Relaxed structures from a DFT study of Ge at the coincidence interface of Ir(111) with O-terminated α-quartz SiO2(0001)

They can include metastable forms and reference structures, such as a clean host or a free molecule. Learned potentials proposed many of the starting structures, and made any amorphous part.

A periodic cell (GeIr107), relaxed in r2SCAN:
108
Lattice="11.5349 0 0 0 11.5349 0 0 0 11.5349" pbc="T T T"
Ir 3.852 0 0.001
Ge 7.689 0 0
Ir 11.527 -0.001 -0.001
Ir 1.922 1.923 0.001
Ir 5.766 1.924 0
Ir 9.614 1.924 0
Ir 7.689 3.836 0.001
Ir 0.006 3.851 0
Ir 3.838 3.852 -0.001
Ir 1.922 5.767 0
Ir 5.768 5.767 0
Ir 9.611 5.767 0.001
Ir 0.006 7.683 0.001
Ir 3.838 7.683 0
Ir 7.689 7.698 0
Ir 1.922 9.612 0
Ir 5.765 9.611 0
Ir 9.614 9.61 0.001
Ir 1.922 0 1.922
Ir 5.764 0 1.926
Ir 9.616 -0.001 1.926
Ir -0.001 1.923 1.924
Ir 3.845 1.924 1.923
Ir 7.689 1.924 1.924
Ir 1.922 3.844 1.926
Ir 5.765 3.845 1.924
Ir 9.613 3.843 1.924
Ir -0.001 5.768 1.926
Ir 3.845 5.767 1.926
Ir 7.69 5.768 1.922
Ir 1.922 7.69 1.926
Ir 5.766 7.69 1.924
Ir 9.614 7.689 1.924
Ir -0.001 9.611 1.923
Ir 3.845 9.611 1.924
Ir 7.69 9.61 1.924
Ir 7.689 0 3.838
Ir 1.922 1.926 3.845
Ir 5.765 1.925 3.845
Ir 9.613 1.923 3.845
Ir 3.845 3.845 3.845
Ir 11.534 3.844 3.845
Ir 1.921 5.767 3.846
Ir 5.763 5.767 3.845
Ir 9.615 5.767 3.845
Ir -0.001 7.691 3.845
Ir 3.845 7.69 3.844
Ir 1.922 9.609 3.845
Ir 5.766 9.611 3.845
Ir 9.613 9.611 3.845
Ir 0.006 0 3.852
Ir 3.838 0 3.852
Ir 7.69 3.852 3.852
Ir 7.69 7.683 3.852
Ir 1.922 0 5.768
Ir 5.768 -0.001 5.767
Ir 9.611 0 5.768
Ir -0.001 1.925 5.768
Ir 3.845 1.926 5.768
Ir 7.69 1.922 5.768
Ir 1.922 3.845 5.768
Ir 5.764 3.845 5.768
Ir 9.616 3.845 5.767
Ir 0.001 5.767 5.767
Ir 3.844 5.768 5.768
Ir 7.69 5.767 5.768
Ir 1.922 7.689 5.768
Ir 5.763 7.69 5.768
Ir 9.616 7.69 5.768
Ir 0 9.609 5.768
Ir 3.845 9.609 5.767
Ir 7.689 9.612 5.767
Ir 0.006 0 7.683
Ir 3.838 0 7.683
Ir 7.69 0 7.698
Ir 1.922 1.926 7.69
Ir 5.766 1.923 7.691
Ir 9.613 1.923 7.691
Ir 3.845 3.844 7.691
Ir 11.534 3.845 7.691
Ir 7.689 3.852 7.684
Ir 1.923 5.768 7.689
Ir 5.764 5.768 7.69
Ir 9.616 5.767 7.69
Ir -0.001 7.689 7.69
Ir 3.845 7.691 7.69
Ir 7.689 7.683 7.683
Ir 1.922 9.609 7.69
Ir 5.766 9.611 7.691
Ir 9.614 9.61 7.69
Ir 1.922 0 9.614
Ir 5.763 0 9.61
Ir 9.615 -0.001 9.61
Ir -0.001 1.924 9.611
Ir 3.845 1.923 9.612
Ir 7.689 1.924 9.611
Ir 1.922 3.844 9.61
Ir 5.765 3.845 9.611
Ir 9.613 3.844 9.611
Ir -0.001 5.767 9.609
Ir 3.845 5.767 9.609
Ir 7.689 5.767 9.613
Ir 1.922 7.69 9.609
Ir 5.767 7.691 9.612
Ir 9.614 7.69 9.611
Ir 3.845 9.611 9.611
Ir 7.69 9.611 9.611
Ir 11.534 9.611 9.612

A periodic cell (GeIr108), relaxed in r2SCAN:
109
Lattice="11.5349 0 0 0 11.5349 0 0 0 11.5349" pbc="T T T"
Ir 0 0.001 0
Ir 0.001 3.845 0
Ir 3.843 3.845 -0.001
Ir 7.689 7.691 0
Ge 1.92 1.924 1.92
Ir 4.189 1.922 1.921
Ir 7.689 1.923 1.921
Ir 11.187 1.923 1.921
Ir 5.805 3.898 1.921
Ir 9.572 3.899 1.921
Ir 1.921 4.192 1.922
Ir 3.897 5.807 1.921
Ir 7.689 5.776 1.921
Ir 11.481 5.808 1.921
Ir 1.921 7.691 1.921
Ir 5.774 7.69 1.92
Ir 9.604 7.691 1.922
Ir 3.896 9.574 1.921
Ir 7.688 9.605 1.922
Ir 11.481 9.574 1.921
Ir 1.921 11.19 1.921
Ir 5.805 11.482 1.921
Ir 9.572 11.483 1.921
Ir -0.001 0.002 3.843
Ir 3.841 0.001 3.843
Ir -0.001 3.845 3.843
Ir 3.843 3.845 3.842
Ir 5.776 5.777 3.848
Ir 9.601 5.777 3.849
Ir 7.688 7.69 3.843
Ir 5.776 9.603 3.849
Ir 9.601 9.603 3.848
Ir 5.806 1.923 3.896
Ir 9.572 1.923 3.896
Ir 7.689 3.855 3.855
Ir 1.921 5.806 3.897
Ir 3.853 7.69 3.854
Ir 11.525 7.691 3.853
Ir 1.92 9.574 3.896
Ir 7.689 11.526 3.854
Ir 1.922 1.923 4.188
Ir 3.896 1.922 5.806
Ir 7.689 1.923 5.775
Ir 11.482 1.923 5.805
Ir 5.776 3.85 5.776
Ir 1.921 3.898 5.805
Ir 9.601 3.851 5.777
Ir 3.849 5.777 5.776
Ir 7.689 5.77 5.767
Ir 11.527 5.779 5.777
Ir 1.92 7.69 5.774
Ir 5.768 7.69 5.768
Ir 9.608 7.691 5.769
Ir 3.849 9.603 5.777
Ir 7.689 9.611 5.768
Ir 11.529 9.603 5.776
Ir 1.921 11.483 5.805
Ir 5.775 11.531 5.776
Ir 9.601 11.53 5.776
Ir 7.689 0 7.688
Ir 1.921 1.923 7.689
Ir 5.774 1.924 7.689
Ir 9.603 1.922 7.688
Ir 7.689 3.846 7.689
Ir 3.854 3.855 7.688
Ir 11.524 3.854 7.688
Ir 1.922 5.776 7.688
Ir 5.768 5.77 7.689
Ir 9.609 5.77 7.689
Ir -0.001 7.692 7.689
Ir 3.843 7.689 7.688
Ir 7.689 7.69 7.689
Ir 1.921 9.605 7.689
Ir 5.768 9.611 7.688
Ir 9.61 9.611 7.688
Ir 3.853 11.526 7.689
Ir 11.523 11.526 7.689
Ir 3.896 1.923 9.572
Ir 7.689 1.923 9.602
Ir 11.481 1.924 9.571
Ir 9.602 3.85 9.601
Ir 1.921 3.898 9.571
Ir 5.776 3.851 9.601
Ir 3.848 5.778 9.601
Ir 7.688 5.77 9.61
Ir 11.529 5.778 9.601
Ir 1.922 7.691 9.603
Ir 5.769 7.69 9.608
Ir 9.609 7.691 9.609
Ir 3.85 9.602 9.6
Ir 7.689 9.611 9.61
Ir 11.529 9.604 9.601
Ir 1.921 11.482 9.572
Ir 5.776 11.53 9.601
Ir 9.601 11.531 9.601
Ir 1.921 1.923 11.188
Ir 3.844 0.001 11.534
Ir 5.805 1.923 11.481
Ir 9.571 1.923 11.481
Ir 7.689 3.855 11.523
Ir 1.922 5.808 11.481
Ir 5.776 5.778 11.529
Ir 9.601 5.778 11.529
Ir 3.853 7.69 11.524
Ir 11.524 7.69 11.523
Ir 1.921 9.575 11.481
Ir 5.776 9.604 11.529
Ir 9.601 9.604 11.529
Ir 7.689 11.526 11.523

A periodic cell (GeIr78O48Si20), relaxed in r2SCAN with the first 25 atoms held:
147
Lattice="9.5154 2.3545 0 -6.7967 7.0634 0 0.8996 0.0481 23.8872" pbc="T T T"
Ir -0.681 1.996 0.01
Ir 1.991 2.03 0.013
Ir 4.711 2.02 0.024
Ir 7.373 2.006 0.012
Ir -2.09 4.313 0.049
Ir -0.788 6.667 0.036
Ir 4.712 6.738 0.035
Ir 0.621 4.396 0.058
Si 3.661 5.939 20.969
Si 1.976 1.242 21.064
Si 6.921 3.018 21.11
Si -1.114 5.531 21.125
O 3.867 4.544 21.793
O -5.101 6.904 21.824
O 6.925 4.425 21.892
O 2.847 6.952 21.947
O -1.066 4.178 21.991
O 1.692 2.418 22.22
O -1.355 6.789 22.16
O 6.952 1.861 22.285
Ir 4.201 4.455 23.779
Ir -5.232 6.776 23.821
Ir 6.935 4.45 23.862
Ir -2.529 6.747 23.866
Ir 2.864 6.812 23.873
Ir 3.331 1.25 2.132
Ir 4.681 3.611 2.112
Ir 7.419 3.605 2.118
Ir -4.82 5.968 2.131
Ir 0.618 5.964 2.124
Ir 3.325 5.955 2.143
Ir 1.987 8.317 2.113
Ir 0.624 1.232 2.191
Ir -0.736 3.588 2.196
Ir 1.998 3.601 2.181
Ir -2.114 5.927 2.204
Ir 6.037 5.936 2.171
Ir -0.748 8.304 2.224
Ir -2.115 2.799 4.359
Ir 0.619 2.8 4.393
Ir 3.33 2.793 4.361
Ir 6.046 2.797 4.382
Ir 8.767 2.801 4.359
Ir 4.681 5.148 4.378
Ir -3.472 5.167 4.384
Ir -0.754 5.154 4.377
Ir 1.975 5.159 4.369
Ir -4.833 7.503 4.369
Ir -2.106 7.511 4.401
Ir 0.611 7.506 4.368
Ir 3.325 7.501 4.383
Ir -0.746 2.017 6.595
Ir 1.974 2.015 6.616
Ir 4.676 2.017 6.601
Ir 7.395 2.021 6.603
Ir -2.115 4.366 6.596
Ir 0.608 4.37 6.603
Ir 3.325 4.374 6.591
Ir 6.028 4.37 6.583
Ir -6.19 6.722 6.585
Ir -3.469 6.721 6.622
Ir -0.756 6.724 6.59
Ir 1.951 6.722 6.585
Ir 4.686 6.726 6.597
Ir 0.6 1.23 8.771
Ir -0.758 3.592 8.768
Ir 4.675 3.567 8.776
Ir 7.407 3.583 8.79
Ir -4.843 5.928 8.791
Ir -2.136 5.948 8.844
Ir 0.591 5.943 8.82
Ir 3.272 5.922 8.797
Ir 6.066 5.935 8.822
Ir -0.777 8.266 8.848
Ir 1.924 8.275 8.785
Ir 3.308 1.221 8.883
Ir 1.956 3.573 8.873
Ir 8.756 2.749 10.908
Ir 6.079 2.809 10.943
Ir -0.804 5.153 10.937
Ir 4.647 5.176 10.907
Ir 3.3 7.459 10.904
Ir 1.894 0.463 10.976
Ir -2.081 2.816 10.988
Ir 0.554 2.822 10.976
Ir 3.301 2.804 11.03
Ir 1.948 5.144 11.027
Ir -3.519 5.151 10.991
Ir -2.127 7.52 11.047
Ir 0.584 7.502 11.05
O 0.359 0.153 12.656
O -0.565 2.635 12.773
Ge 5.39 4.043 12.891
O -3.901 5.303 12.903
O 1.763 5.052 12.986
O 0.648 7.452 13.04
O -2.176 7.564 13.048
O 3.733 3.035 13.151
Si -0.098 1.357 13.69
Si 0.841 6.062 13.853
Si 4.399 1.763 13.978
O 6.21 5.196 13.954
Si 5.602 6.702 14.183
O -0.569 5.345 14.277
O 5.742 2.675 14.425
O 1.211 1.779 14.519
O 8.29 3.147 14.702
O 4.09 6.426 14.667
O 3.662 1.396 15.347
O -3.023 5.076 15.305
O 1.574 6.346 15.277
Si 6.946 2.898 15.549
Si -1.441 5.149 15.623
Si 2.103 1.31 15.773
Si 3.056 6.07 15.839
O -5.039 6.866 16.19
O -1.12 3.744 16.37
O 3.16 4.533 16.357
O 0.108 8.613 16.396
O 6.66 4.117 16.561
O -1.208 6.352 16.653
O 1.849 2.305 17.004
O 3.363 7.029 17.092
Si -2.071 2.919 17.391
Si -0.551 7.579 17.445
Si 3.906 8.477 17.507
Si 2.469 3.686 17.565
O 9.475 2.306 18.033
O 6.346 6.181 18.143
O 1.236 4.525 18.193
O 5.05 1.166 18.313
O 0.669 7.096 18.375
O -1.126 2.292 18.52
O 3.583 3.323 18.668
O -4.479 6.007 18.657
Si 9.165 3.405 19.159
Si 1.247 5.821 19.164
Si -3.568 4.848 19.338
Si 4.419 2.166 19.415
O 2.784 5.949 19.617
O 1.002 1.582 19.835
O -2.235 5.513 19.962
O 5.645 2.868 20.169
O 8.252 2.713 20.277
O 3.484 1.384 20.481
O 0.344 5.654 20.473
O 5.132 6.473 20.519

A periodic cell (GeIr77O48Si20), relaxed in r2SCAN with the first 25 atoms held:
146
Lattice="9.5154 2.3545 0 -6.7967 7.0634 0 0.8996 0.0481 23.8872" pbc="T T T"
Ir -0.681 1.996 0.01
Ir 1.991 2.03 0.013
Ir 4.711 2.02 0.024
Ir 7.373 2.006 0.012
Ir -2.09 4.313 0.049
Ir -0.788 6.667 0.036
Ir 4.712 6.738 0.035
Ir 0.621 4.396 0.058
Si 3.661 5.939 20.969
Si 1.976 1.242 21.064
Si 6.921 3.018 21.11
Si -1.114 5.531 21.125
O 3.867 4.544 21.793
O -5.101 6.904 21.824
O 6.925 4.425 21.892
O 2.847 6.952 21.947
O -1.066 4.178 21.991
O 1.692 2.418 22.22
O -1.355 6.789 22.16
O 6.952 1.861 22.285
Ir 4.201 4.455 23.779
Ir -5.232 6.776 23.821
Ir 6.935 4.45 23.862
Ir -2.529 6.747 23.866
Ir 2.864 6.812 23.873
Ir 3.334 1.25 2.136
Ir 4.683 3.609 2.113
Ir 7.422 3.604 2.119
Ir -4.82 5.965 2.135
Ir 0.625 5.966 2.126
Ir 3.324 5.954 2.149
Ir 1.988 8.312 2.116
Ir 0.624 1.229 2.191
Ir -0.738 3.587 2.201
Ir 2.002 3.603 2.182
Ir -2.111 5.926 2.206
Ir 6.038 5.935 2.171
Ir -0.743 8.301 2.224
Ir -2.108 2.799 4.362
Ir 0.624 2.797 4.389
Ir 3.334 2.791 4.369
Ir 6.048 2.794 4.384
Ir 8.773 2.796 4.36
Ir 1.971 5.148 4.391
Ir 4.685 5.143 4.376
Ir -3.469 5.167 4.381
Ir -0.748 5.157 4.381
Ir -4.828 7.502 4.37
Ir -2.104 7.511 4.406
Ir 0.612 7.513 4.382
Ir 3.333 7.492 4.403
Ir -0.75 2.009 6.61
Ir 1.975 2.013 6.615
Ir 4.686 2.022 6.62
Ir 7.404 2.011 6.607
Ir -2.115 4.356 6.603
Ir 0.611 4.367 6.6
Ir 3.336 4.365 6.604
Ir 6.043 4.368 6.579
Ir -6.188 6.72 6.587
Ir -3.46 6.719 6.626
Ir -0.747 6.725 6.601
Ir 1.963 6.712 6.608
Ir 4.685 6.724 6.592
Ir 0.598 1.228 8.778
Ir -0.785 3.563 8.784
Ir 4.69 3.57 8.818
Ir 7.397 3.586 8.798
Ir -4.839 5.928 8.778
Ir 0.583 5.93 8.838
Ir 3.28 5.914 8.823
Ir 6.051 5.938 8.797
Ir 1.928 8.257 8.807
Ir 3.323 1.211 8.894
Ir 1.956 3.565 8.871
Ir -2.125 5.919 8.856
Ir -0.772 8.269 8.874
Ir 8.773 2.731 10.908
Ir 0.541 2.777 10.933
Ir -0.831 5.053 10.949
Ir 4.652 5.159 10.914
Ir 3.331 7.466 10.923
Ir 1.899 0.451 10.97
Ir 3.364 2.813 11.02
Ir 6.166 3.019 10.99
Ir -3.478 5.14 10.998
Ir 1.944 5.135 11.009
Ir 0.588 7.495 11.037
Ir -2.107 7.517 11.053
Ge -2.288 2.881 11.959
O 0.38 0.147 12.651
O -0.538 2.585 12.809
O -4.268 5.289 12.823
O 3.408 2.836 12.971
O 1.855 5.088 12.958
O 0.685 7.458 13.005
O -2.099 7.611 13.005
O 6.538 5.427 13.588
Si -0.09 1.294 13.74
Si 0.938 6.091 13.844
Si 4.385 1.897 13.863
Si 5.655 6.695 14.08
O 5.708 2.736 14.284
O -0.45 5.354 14.275
O 1.175 1.76 14.582
O 8.259 3.094 14.679
O 4.316 6.122 14.738
O -2.975 5.202 15.112
O 1.74 6.421 15.212
O 3.673 1.465 15.255
Si 6.83 2.937 15.428
Si -1.424 5.207 15.56
Si 2.159 1.302 15.769
Si 3.166 5.997 15.841
O -4.961 6.846 16.183
O -1.156 3.81 16.335
O 6.84 1.654 16.398
O 6.59 4.225 16.385
O 3.1 4.481 16.391
O -1.214 6.414 16.585
O 1.878 2.241 17.045
O 3.488 6.982 17.067
Si -2.089 2.911 17.308
Si -0.551 7.618 17.409
Si 3.976 8.447 17.489
Si 2.443 3.642 17.608
O 2.729 9.287 18.048
O 1.212 4.475 18.25
O 6.365 6.136 18.156
O 5.066 1.144 18.346
O 0.686 7.071 18.294
O -1.118 2.193 18.363
O 3.578 3.311 18.702
O -4.421 5.996 18.651
Si 9.173 3.368 19.112
Si 1.238 5.824 19.149
Si -3.549 4.816 19.334
Si 4.421 2.15 19.429
O 2.775 5.956 19.618
O 0.981 1.573 19.841
O -2.224 5.486 19.964
O 8.23 2.726 20.241
O 5.628 2.865 20.2
O 3.483 1.366 20.493
O 0.336 5.71 20.468
O 5.133 6.464 20.519

A periodic cell (GeIr78O48Si20), relaxed in r2SCAN with the first 25 atoms held:
147
Lattice="9.5154 2.3545 0 -6.7967 7.0634 0 0.8996 0.0481 23.8872" pbc="T T T"
Ir -0.681 1.996 0.01
Ir 1.991 2.03 0.013
Ir 4.711 2.02 0.024
Ir 7.373 2.006 0.012
Ir -2.09 4.313 0.049
Ir -0.788 6.667 0.036
Ir 4.712 6.738 0.035
Ir 0.621 4.396 0.058
Si 3.661 5.939 20.969
Si 1.976 1.242 21.064
Si 6.921 3.018 21.11
Si -1.114 5.531 21.125
O 3.867 4.544 21.793
O -5.101 6.904 21.824
O 6.925 4.425 21.892
O 2.847 6.952 21.947
O -1.066 4.178 21.991
O 1.692 2.418 22.22
O -1.355 6.789 22.16
O 6.952 1.861 22.285
Ir 4.201 4.455 23.779
Ir -5.232 6.776 23.821
Ir 6.935 4.45 23.862
Ir -2.529 6.747 23.866
Ir 2.864 6.812 23.873
Ir 3.311 1.256 2.135
Ir 4.661 3.615 2.119
Ir 7.399 3.604 2.117
Ir -4.84 5.968 2.138
Ir 0.601 5.972 2.128
Ir 3.298 5.96 2.149
Ir 1.964 8.318 2.116
Ir 0.599 1.232 2.192
Ir -0.762 3.588 2.203
Ir 1.977 3.603 2.183
Ir -2.135 5.93 2.204
Ir 6.018 5.937 2.175
Ir -0.774 8.308 2.226
Ir 1.913 0.446 4.374
Ir -2.161 2.806 4.366
Ir 0.567 2.804 4.402
Ir 3.278 2.799 4.377
Ir 5.991 2.801 4.39
Ir 8.718 2.808 4.363
Ir -3.52 5.173 4.384
Ir -0.801 5.157 4.382
Ir 1.922 5.159 4.38
Ir 4.632 5.154 4.38
Ir -2.159 7.514 4.407
Ir 0.56 7.509 4.371
Ir 3.274 7.503 4.392
Ir -0.833 2.023 6.621
Ir 1.89 2.015 6.621
Ir 4.604 2.024 6.62
Ir 7.32 2.025 6.591
Ir -2.195 4.371 6.611
Ir 0.529 4.376 6.606
Ir 3.254 4.366 6.596
Ir 5.969 4.372 6.601
Ir -3.543 6.729 6.627
Ir -0.831 6.739 6.608
Ir 1.886 6.725 6.612
Ir 4.613 6.731 6.598
Ir 3.248 9.084 6.588
Ir 0.5 1.243 8.812
Ir -0.881 3.586 8.836
Ir 4.551 3.576 8.807
Ir 7.281 3.611 8.797
Ir 0.497 5.948 8.829
Ir 3.194 5.918 8.792
Ir -4.949 5.962 8.79
Ir 5.93 5.969 8.81
Ir 1.831 8.305 8.773
Ir 3.21 1.229 8.895
Ir 1.845 3.576 8.87
Ir -2.229 5.956 8.85
Ir -0.867 8.274 8.867
Ir 8.581 2.797 10.915
Ir 4.556 5.163 10.922
Ir 3.166 7.515 10.924
Ir 1.771 0.48 11.024
Ir 0.406 2.797 10.983
Ir 3.24 2.819 11.026
Ir 5.945 2.837 10.954
Ir -3.63 5.175 10.989
Ir -0.909 5.161 10.951
Ir 1.855 5.16 10.98
Ir 7.204 5.188 11.089
Ir -2.209 7.527 11.058
Ir 0.498 7.513 11.079
O 0.092 2.777 12.918
O 1.834 5.06 12.906
O 3.372 2.862 12.982
O -4.009 5.247 13.034
O -2.196 7.595 13.016
O 1.273 0.449 13.147
O 6.826 5.301 13.126
O 0.603 7.406 13.077
Ge 3.648 8.02 13.248
Si 0.198 1.516 13.888
Si 4.351 1.904 13.856
Si 0.967 6.032 13.858
Si 5.966 6.327 14.002
O 5.735 2.694 14.224
O 8.38 3.04 14.353
O -0.354 5.273 14.403
O 4.553 5.728 14.585
O 1.955 6.309 15.125
O 3.611 1.506 15.241
O 0.962 2.022 15.199
Si 6.987 2.924 15.229
O -2.825 4.771 15.199
Si -1.331 5.163 15.677
Si 3.368 5.77 15.706
Si 2.193 1.334 15.975
O 6.838 4.307 16.094
O -4.948 6.83 16.177
O 6.981 1.701 16.304
O 3.162 4.307 16.352
O -1.291 6.553 16.477
O -0.967 3.935 16.661
O 3.753 6.796 16.876
Si -1.897 2.767 17.281
Si -0.52 7.698 17.314
O 2.192 2.089 17.393
Si 4.158 8.242 17.43
Si 2.562 3.634 17.703
O -0.897 1.763 18.012
O 0.666 7.036 18.195
O 5.141 1.303 18.257
O 1.3 4.472 18.258
O 2.965 8.893 18.283
O -4.094 5.727 18.396
O 6.57 5.713 18.368
O 3.715 3.501 18.815
Si 9.259 3.127 19.084
Si 1.243 5.848 19.125
Si -3.419 4.594 19.314
Si 4.44 2.19 19.417
O 2.77 6.033 19.614
O 0.922 1.52 19.881
O -2.175 5.395 19.944
O 8.163 2.681 20.164
O 5.59 2.816 20.306
O 3.444 1.348 20.384
O 0.329 5.747 20.441
O 5.135 6.443 20.5

A periodic cell (GeIr77O48Si20), relaxed in r2SCAN with the first 25 atoms held:
146
Lattice="9.5154 2.3545 0 -6.7967 7.0634 0 0.8996 0.0481 23.8872" pbc="T T T"
Ir -0.681 1.996 0.01
Ir 1.991 2.03 0.013
Ir 4.711 2.02 0.024
Ir 7.373 2.006 0.012
Ir -2.09 4.313 0.049
Ir -0.788 6.667 0.036
Ir 4.712 6.738 0.035
Ir 0.621 4.396 0.058
Si 3.661 5.939 20.969
Si 1.976 1.242 21.064
Si 6.921 3.018 21.11
Si -1.114 5.531 21.125
O 3.867 4.544 21.793
O -5.101 6.904 21.824
O 6.925 4.425 21.892
O 2.847 6.952 21.947
O -1.066 4.178 21.991
O 1.692 2.418 22.22
O -1.355 6.789 22.16
O 6.952 1.861 22.285
Ir 4.201 4.455 23.779
Ir -5.232 6.776 23.821
Ir 6.935 4.45 23.862
Ir -2.529 6.747 23.866
Ir 2.864 6.812 23.873
Ir 3.333 1.261 2.139
Ir 4.683 3.621 2.119
Ir 7.418 3.614 2.119
Ir -4.817 5.973 2.138
Ir 0.622 5.977 2.127
Ir 1.985 8.326 2.116
Ir 0.624 1.241 2.192
Ir -0.738 3.593 2.2
Ir 2.002 3.616 2.18
Ir -2.114 5.94 2.208
Ir 6.035 5.949 2.174
Ir 3.326 5.969 2.161
Ir -0.743 8.313 2.226
Ir 1.966 0.46 4.372
Ir -2.115 2.82 4.358
Ir 0.618 2.822 4.403
Ir 3.329 2.817 4.369
Ir 6.046 2.818 4.387
Ir 8.767 2.826 4.366
Ir -3.462 5.183 4.402
Ir -0.748 5.171 4.376
Ir 1.974 5.181 4.38
Ir 4.672 5.168 4.404
Ir -2.103 7.534 4.409
Ir 0.614 7.528 4.376
Ir 3.327 7.53 4.409
Ir -0.762 2.05 6.622
Ir 1.964 2.044 6.616
Ir 4.681 2.053 6.611
Ir 7.4 2.053 6.619
Ir -2.115 4.397 6.605
Ir 0.607 4.404 6.601
Ir 3.326 4.398 6.62
Ir 6.037 4.406 6.581
Ir 1.958 6.748 6.621
Ir -6.197 6.751 6.59
Ir -3.47 6.761 6.622
Ir -0.745 6.769 6.602
Ir 4.68 6.755 6.618
Ir 0.595 1.301 8.783
Ir -0.75 3.618 8.833
Ir 1.951 3.612 8.844
Ir 4.663 3.612 8.819
Ir 7.414 3.644 8.821
Ir -4.85 5.996 8.772
Ir -2.123 5.992 8.832
Ir 0.605 5.95 8.841
Ir 6.043 6 8.788
Ir 1.949 8.305 8.833
Ir 3.286 1.271 8.9
Ir 3.317 5.944 8.879
Ir -0.766 8.304 8.856
Ir 6.057 2.846 10.936
Ir 8.707 2.86 10.949
Ir -3.515 5.287 10.94
Ir 3.34 7.54 10.942
Ir 1.828 0.624 10.989
Ir 3.36 2.838 11.031
Ir -2.155 2.887 11.023
Ir -0.773 5.19 10.971
Ir 1.959 5.159 11.024
Ir 4.741 5.189 10.983
Ir 0.607 7.545 11.039
Ir -2.102 7.551 11.06
Ge 0.437 2.985 11.645
O 9.82 2.524 12.614
O -4.489 5.331 12.728
O 6.118 5.296 12.775
O 3.468 2.887 12.993
O 2.079 5.243 12.967
O 0.739 7.541 13.007
O -2.069 7.65 13.031
O 0.214 2.675 13.4
Si 5.646 6.559 13.744
Si 4.506 1.977 13.85
Si 1.117 6.205 13.848
Si 0.154 1.145 13.935
O 5.867 2.797 14.199
O -0.187 5.362 14.307
O -2.724 4.927 14.613
O 4.499 5.983 14.698
O 1.465 0.766 14.755
O 8.366 3.158 14.788
O 1.953 6.623 15.164
O 3.892 1.645 15.311
Si 6.9 2.968 15.438
Si -1.34 5.177 15.417
Si 3.356 6.161 15.816
Si 2.455 1.263 15.906
O 6.819 1.683 16.402
O -1.158 3.882 16.371
O 6.612 4.274 16.367
O -1.304 6.464 16.392
O 3.19 4.76 16.575
O 1.818 2.524 16.678
O 3.782 7.299 16.848
O -4.205 7.093 16.914
Si -2.113 2.978 17.314
Si -0.562 7.56 17.323
Si 2.469 3.709 17.556
Si 4.164 8.604 17.669
O 9.617 2.39 17.95
O 6.311 6.211 18.136
O 0.712 6.94 18.121
O -1.173 2.266 18.408
O 1.236 4.387 18.35
O -1.648 8.088 18.399
O 3.593 3.143 18.561
Si 9.162 3.43 19.098
Si 1.245 5.801 19.131
O -4.652 5.884 19.062
Si 4.451 2.077 19.406
Si -3.572 4.753 19.44
O 2.794 5.982 19.596
O 0.968 1.606 19.855
O -2.228 5.452 19.977
O 8.214 2.725 20.195
O 5.615 2.853 20.198
O 0.32 5.778 20.441
O 3.481 1.346 20.481
O 5.207 6.301 20.619
